Calculated properties

WC predicts that the Mg4ZrZn5 (110) surface (P4/mmm) (4.5 Å slab) (remark: doubtful: it includes the strain energy of another functional's geometry) has a surface energy of 1.1 J m⁻². DFT-HSE06 predicts that the Mg3Au4Zn (110) surface (P4/mmm) (4.6 Å slab) (remark: doubtful: it includes the strain energy of another functional's geometry) has a surface energy of 0.8 J m⁻². DFT (LDA) gives the PbGeTeO6 (11-20) surface (P312) (5.1 Å slab) (remark: doubtful: it includes the strain energy of another functional's geometry) a surface energy of 1.1 J m⁻². DFT (LDA) gives the LiAgC2 (11-20) surface (P-6m2) (9.4 Å slab) (remark: doubtful: it includes the strain energy of another functional's geometry) a surface energy of 0.3 J m⁻². HISS+SOC predicts that the Rb2PtTe2 (100) surface (Immm) (6.0 Å slab) (remark: doubtful: it includes the strain energy of another functional's geometry) has a surface energy of 0.7 J m⁻². SOGGA predicts that the (11-20) surface of Mg2Zn3Se4Te (R3m) (8.2 Å film) has a surface energy of 0.3 J m⁻². DFT (LDA) gives the FeGa2Al6 (10-10) surface (P-62m) (18.2 Å slab) (remark: doubtful: it includes the strain energy of another functional's geometry) a surface energy of 1.2 J m⁻². DFT-PBEsol gives the (100) surface of NaMg2AlS4 (I-42m) (6.0 Å film) a surface energy of 0.7 J m⁻². PET-OMat-S (machine-learned potential) gives the (11-20) surface of BaAuGa2 (R-3m) (4.4 Å film) a surface energy of 0.6 J m⁻². HISS predicts that the (110) surface of HfTaW2Si2 (Fmm2) (4.4 Å film) (remark: doubtful: it includes the strain energy of another functional's geometry) has a surface energy of 2.4 J m⁻². r2SCAN+rVV10 predicts that the Co2PtNiCu4 (11-20) surface (P3m1) (3.8 Å slab) (remark: doubtful: it includes the strain energy of another functional's geometry) has a surface energy of 2.3 J m⁻². PET-OMat-S (machine-learned potential) gives the TiNiSi-type YPdAl (001) surface (15.3 Å slab) a surface energy of 1.3 J m⁻². DFT-PBEsol gives the CsAuTe (001) surface (Pmma) (21.8 Å slab) a surface energy of 0.1 J m⁻². DFT-r2SCAN gives the Ni2AgIn (10-10) surface (P-3m1) (14.6 Å slab) (remark: doubtful: the cells may differ in a second way, such as a distortion that only some of them made, so their differences needn't come from the stated change) a surface energy of 1.3 J m⁻². MACE-MPA-0 (machine-learned potential) gives the Sc2S2Te (010) surface (Immm) (10.1 Å slab) a surface energy of 0.3 J m⁻². DFT (LDA) predicts that the antifluorite lithia (311) surface (13.8 Å slab) (remark: doubtful: it includes the strain energy of another functional's geometry) has a surface energy of 1.7 J m⁻².